formula & space group & functional & bulk elastic modulus [GPa] \\
\hline
As$_2$BaSn$_2$ & R$\bar{3}$m & r²SCAN+rVV10 & 46 \\
Al$_4$CuY$_2$Zn$_3$ & P$\bar{4}$m2 & r2SCAN & 89 \\
AlNY$_2$Zr & P4/mmm & r2SCAN & 108 \\
Al$_{12}$Mg$_{16}$Pt & Cm & r2SCAN & 57 \\
Cs2NiFe(CN)6 & Fm-3m & r2SCAN & 65 \\
Hf$_2$In$_3$Mg & Cmmm & r2SCAN & 90 \\
BaGaZn$_2$ & Amm2 & r2SCAN & 44 \\
Au$_7$IP$_{10}$ & P$\bar{3}$1m & r2SCAN & 92 \\
CuPd$_3$Zr$_8$ & P4/mmm & r2SCAN & 125 \\
Mo$_2$VW$_4$ & P$\bar{1}$ & r2SCAN & 289 \\
CaHf$_4$N$_6$ & Cmcm & r2SCAN & 196 \\
Cu$_6$MnS$_{10}$Y$_4$ & P$\bar{1}$ & r2SCAN & 89 \\
HfO$_8$Zr$_3$ & P1 & r2SCAN & 210 \\
Zr3Au2Ga4 & C2/m & r2SCAN & 126 \\
Au$_4$IrLa$_8$Rh$_3$ & R$\bar{3}$m & r2SCAN & 64 \\
Al$_3$HfRu & Pm$\bar{3}$m & r2SCAN & 151 \\